r²SCAN on r²SCAN+rVV10 geometries gives a surface Ir atom (bonded to 9 Ir, and to Cl of the adsorbate; 1.2 Å below the adsorbate-free surface's top heavy atom; one of 2 alike) beside intact adsorbed SiHCl3 on Ir(111)-(2×2)-O (θ = 1/4, fcc sites) (adsorbate coverage of 0.98 per nm²) (remark: partly dissociated, with a bond stretched by over 18%; at best metastable, as a reacted form is lower) an atoms-in-molecules (AIM) charge on Ir in the ground state of 0.09 e and a Bader charge on core-ionised Ir, counting the hole's positive charge of -0.07 e.